First-principles data

According to r2SCAN on HSE06 geometries, the P–P complex (P(N)–P(N)) in wurtzite GaN (charge +1, spin 1/2, about Cs symmetry, nucleus: Ga with 3 N at 1.92 to 1.93 Å and 1 P at 2.23 Å, 2.23 Å from the atom with the most spin, mean of 2 alike) (remark: this charge is never the stable one; the isotropic part lacks core polarization; in a test radical the isotropic part was over 25% off the all-electron value) has a gallium-69 contact hyperfine constant of -29.6 MHz and a Ga-69 dipolar hyperfine constant A_dip (A∥ = A_iso + 2A_dip) of -1.59 MHz.
According to r2SCAN on HSE06 geometries, the H–Ti complex (Hᵢ–Ti(Ga)) in β-Ga₂O₃ (C2/m) (charge +1, spin 1/2, on the Ga site with 6 O at a mean 2.00 Å, about C1 symmetry, nucleus: Ga with 4 O at 1.83 to 1.86 Å, 3.33 Å from the atom with the most spin) (remark: rough, as it's sensitive to the k-mesh; the isotropic part lacks core polarization; in a test radical the isotropic part was over 25% off the all-electron value) has a gallium-69 contact hyperfine constant of 47.9 MHz and a Ga-69 dipolar hyperfine constant A_dip (A∥ = A_iso + 2A_dip) of 1.50 MHz.
At the r2SCAN on HSE06 geometries level, the Ga–Ga complex (Ga(As)–Ga(As)) in zinc blende GaAs (charge 0, spin 1, about Cs symmetry, nucleus: Ga with 3 As at 2.44 to 2.45 Å and 1 Ga at 2.57 Å, 2.57 Å from the atom with the most spin, mean of 2 alike) (remark: the ground state is unsure; the isotropic part lacks core polarization; in a test radical the isotropic part was over 25% off the all-electron value) shows a gallium-69 contact hyperfine constant of 139 MHz and a Ga-69 dipolar hyperfine constant A_dip (A∥ = A_iso + 2A_dip) of 33.4 MHz.